First-principles data

compound & space group & theory & calculated E$_{gap}$ [eV] \\
\hline
Bi$_3$SbS$_2$Te$_4$ & R3m & rev-vdW-DF2 & 0.4 \\
AlSc$_3$Se$_3$S$_3$ & R3 & PBE0 & 2.8 \\